First-principles data

As4Se4 (P21/c)
functional: r2SCAN+rVV10
density: 4.75 g/cm^3
ΔE vs. competing phases: 5 meV atom⁻¹
E_coh: 2.99 eV atom⁻¹
measured: density 4.811 g/cm³ (monoclinic)

LaPO4 (P21/c)
functional: DFT-r2SCAN
density: 5.03 g/cm^3
ΔE vs. competing phases: -179 meV atom⁻¹
E_coh: 6.41 eV atom⁻¹
measured: density 5.08 g/cm³ (monazite, calculated from cell)

YAl2Ge2 (P-3m1)
functional: DFT-PBE
density: 4.54 g/cm^3
ΔE vs. competing phases: -19 meV atom⁻¹
E_coh: 4.13 eV atom⁻¹
electronic density of states at the Fermi level N(EF): 0.31 per eV per atom

AuScGe2Se4 (I4/mmm)
functional: r2SCAN+rVV10
density: 6.73 g/cm^3
ΔE vs. competing phases: 178 meV atom⁻¹
E_coh: 3.96 eV atom⁻¹
electronic density of states at the Fermi level N(EF): 0.16 per eV per atom

Zn2GeO4 (I-42m, No. 121)
functional: DFT-r2SCAN
density: 4.85 g/cm^3
ΔE vs. competing phases: 55 meV atom⁻¹
E_coh: 4.30 eV atom⁻¹
measured: Zn2GeO4 (R-3): density 4.823 g/cm³

ReSn2P2 (P-6m2, No. 187)
functional: DFT-PBEsol
density: 7.86 g/cm^3
electronic density of states at the Fermi level N(EF): 0.31 per eV per atom

Ti2CN (I41/amd, No. 141)
functional: DFT-r2SCAN
density: 5.16 g/cm^3
ΔE vs. competing phases: -7 meV atom⁻¹
E_coh: 6.95 eV atom⁻¹
electronic density of states at the Fermi level N(EF): 0.31 per eV per atom

ScMnPd6 (Fm-3m, No. 225)
functional: DFT-PBE
density: 9.86 g/cm^3
ΔE vs. competing phases: 12 meV atom⁻¹
E_coh: 4.31 eV atom⁻¹
electronic density of states at the Fermi level N(EF): 0.78 per eV per atom

NaBiTi2O6 (P1)
functional: DFT-r2SCAN
density: 5.98 g/cm^3
ΔE vs. competing phases: 12 meV atom⁻¹
E_coh: 5.62 eV atom⁻¹
measured: Na0.5Bi0.5TiO3 (alloy, rhombohedral perovskite, R3c): density 6.01 g/cm³ (ceramic, X-ray density, powder XRD Rietveld)

La3PCl3 (Pm-3m, No. 221)
functional: DFT-r2SCAN
density: 4.53 g/cm^3
ΔE vs. competing phases: 59 meV atom⁻¹
E_coh: 4.89 eV atom⁻¹
electronic density of states at the Fermi level N(EF): 0.43 per eV per atom

CdTl2In (Fm-3m, No. 225)
functional: DFT-r2SCAN
density: 9.61 g/cm^3
E_coh: 1.84 eV atom⁻¹
electronic density of states at the Fermi level N(EF): 0.492 per eV per atom

BaPtSb (P63/mmc, No. 194)
functional: r2SCAN+rVV10
density: 8.56 g/cm^3
ΔE vs. competing phases: 7 meV atom⁻¹
E_coh: 4.78 eV atom⁻¹
electronic density of states at the Fermi level N(EF): 0.90 per eV per atom

LiPt3B (P-62m, No. 189)
functional: DFT-r2SCAN
density: 14.54 g/cm^3
ΔE vs. competing phases: -63 meV atom⁻¹
E_coh: 5.52 eV atom⁻¹
electronic density of states at the Fermi level N(EF): 0.32 per eV per atom

BaMgSi (P4/nmm, No. 129)
functional: r2SCAN+rVV10
density: 3.75 g/cm^3
ΔE vs. competing phases: -94 meV atom⁻¹
E_coh: 3.44 eV atom⁻¹
electronic density of states at the Fermi level N(EF): 0.09 per eV per atom
measured: density 3.81 g/cm³ (anti-PbFCl type, directly measured density)

SnWO4 (P2/c, No. 13)
functional: DFT-r2SCAN
density: 6.49 g/cm^3
ΔE vs. competing phases: 47 meV atom⁻¹
E_coh: 5.74 eV atom⁻¹

ZrNiP (Pnma, No. 62)
functional: DFT-r2SCAN
density: 7.11 g/cm^3
ΔE vs. competing phases: 62 meV atom⁻¹
E_coh: 5.77 eV atom⁻¹
electronic density of states at the Fermi level N(EF): 0.45 per eV per atom

NbTc2Ge (P63/mmc, No. 194)
functional: DFT-r2SCAN
density: 9.29 g/cm^3
ΔE vs. competing phases: 270 meV atom⁻¹
E_coh: 5.77 eV atom⁻¹
electronic density of states at the Fermi level N(EF): 0.79 per eV per atom

CaZnB2 (R3m, No. 160)
functional: DFT-r2SCAN
density: 3.92 g/cm^3
ΔE vs. competing phases: 443 meV atom⁻¹
E_coh: 3.95 eV atom⁻¹
electronic density of states at the Fermi level N(EF): 0.29 per eV per atom

Li3PtSi (R3m, No. 160)
functional: DFT-PBE
density: 5.83 g/cm^3
ΔE vs. competing phases: -54 meV atom⁻¹
E_coh: 3.59 eV atom⁻¹
electronic density of states at the Fermi level N(EF): 0.17 per eV per atom

Li5Cd3 (P63/mcm)
functional: r2SCAN+rVV10
density: 4.03 g/cm^3
ΔE vs. competing phases: 71 meV atom⁻¹
E_coh: 1.65 eV atom⁻¹
electronic density of states at the Fermi level N(EF): 0.39 per eV per atom

SrCaSb (I4/mmm, No. 139)
functional: DFT-r2SCAN
density: 3.99 g/cm^3
ΔE vs. competing phases: -45 meV atom⁻¹
E_coh: 3.26 eV atom⁻¹

cubic ZnO2
functional: DFT-r2SCAN
density: 5.59 g/cm^3
ΔE vs. competing phases: 213 meV atom⁻¹
E_coh: 3.27 eV atom⁻¹
measured: density 5.5 g/cm³

MnGeS2 (P4/mmm, No. 123)
functional: r2SCAN+rVV10
density: 4.40 g/cm^3
ΔE vs. competing phases: 95 meV atom⁻¹
E_coh: 4.04 eV atom⁻¹
electronic density of states at the Fermi level N(EF): 0.00 per eV per atom

Ca4MgTl5 (P4/mmm, No. 123)
functional: DFT-r2SCAN
density: 7.26 g/cm^3
ΔE vs. competing phases: 17 meV atom⁻¹
E_coh: 2.48 eV atom⁻¹
electronic density of states at the Fermi level N(EF): 0.46 per eV per atom

Na2Be3Al2F14 (P1, No. 1)
functional: r2SCAN+rVV10
density: 2.45 g/cm^3
ΔE vs. competing phases: 19 meV atom⁻¹
E_coh: 5.19 eV atom⁻¹

PtAu3Si (Cm, No. 8)
functional: DFT-r2SCAN
density: 15.23 g/cm^3
ΔE vs. competing phases: 192 meV atom⁻¹
E_coh: 4.21 eV atom⁻¹
electronic density of states at the Fermi level N(EF): 0.366 per eV per atom

RhIrO4 (Pmn21, No. 31)
functional: DFT-r2SCAN
density: 9.47 g/cm^3
ΔE vs. competing phases: 13 meV atom⁻¹
E_coh: 4.95 eV atom⁻¹
electronic density of states at the Fermi level N(EF): 0.51 per eV per atom

NiCuAl2 (P4/mmm, No. 123)
functional: DFT-r2SCAN
density: 5.97 g/cm^3
ΔE vs. competing phases: 27 meV atom⁻¹
E_coh: 4.39 eV atom⁻¹
electronic density of states at the Fermi level N(EF): 0.22 per eV per atom

ZrTiTlC (P-3m1, No. 164)
functional: DFT-PBEsol
density: 8.93 g/cm^3
electronic density of states at the Fermi level N(EF): 0.30 per eV per atom

LiAuSb (F-43m)
functional: r2SCAN+rVV10
density: 8.67 g/cm^3
ΔE vs. competing phases: -74 meV atom⁻¹
E_coh: 3.21 eV atom⁻¹
electronic density of states at the Fermi level N(EF): 0.37 per eV per atom

LiH2Cl3 (C2/c, No. 15)
functional: DFT-r2SCAN
density: 1.81 g/cm^3
ΔE vs. competing phases: 48 meV atom⁻¹
E_coh: 2.72 eV atom⁻¹

LuFe4P12 (Im-3, No. 204)
functional: DFT-r2SCAN
density: 5.52 g/cm^3
ΔE vs. competing phases: 50 meV atom⁻¹
E_coh: 4.25 eV atom⁻¹
electronic density of states at the Fermi level N(EF): 0.36 per eV per atom